With DFT (r2SCAN), we obtain for CaZn₂ (Imma, #74) a density of 4.59 g/cm³, an energy above competing phases of -35 meV/atom, a cohesive energy of 1.99 eV/atom and a states at Fermi level of 0.47 per eV per atom.
With DFT (r2SCAN), we obtain for Ca₄OSe₃ (P2₁, #4) (NM calculation) a density of 3.08 g/cm³ and a cohesive energy of 4.68 eV/atom.
Calculations on Zr₂SnC MAX phase with DFT (r2SCAN) yield a density of 7.19 g/cm³, an energy above competing phases of -17 meV/atom, a cohesive energy of 6.44 eV/atom and a states at Fermi level of 0.39 per eV per atom. Experimentally, it has a density of 7.16 g/cm³.
With DFT (r2SCAN), we obtain for Ba₃O (Cmme, #67) a density of 3.20 g/cm³, an energy above competing phases of 19 meV/atom, a cohesive energy of 3.61 eV/atom and a states at Fermi level of 0.82 per eV per atom.